Simulation summary

r2SCAN+rVV10 run on CsAg2VSeS3 in Ama2, orthorhombic finished: modulus of rigidity = 5 GPa, elastic modulus (E) = 13 GPa
r²SCAN run on BiHf17Sn6O48 in P2 finished: calculated band gap = 1.13 eV